First-principles data

Y2Ni8SiGe (space group Immm)
functional: GGA-PBEsol
energy of formation: -0.6 eV per atom

AgCuSn (space group F4̄3m, no. 216), In on the Ag site, sublattice concentration 1/8
functional: HSE
substitution energy: -0.5 eV

Mg₂Sc₂Zr (space group I4/mmm, no. 139), (001) slab, 11.0 Å thick film
functional: LDA
remark: doubtful: it includes the strain energy of another functional's geometry
surface energy: 0.8 J/m²

TaTiSi₂ (space group R3̄m, no. 166), (112̄0) slab, 7.1 Å thick film
functional: r²SCAN
surface energy: 1.9 J/m²